Computed values

| crystal | symmetry | theory | E_form [eV atom⁻¹] |
|---|---|---|---|
| CuNiRh₄S₈ | F4̄3m | DFT (PBE) | -0.5 |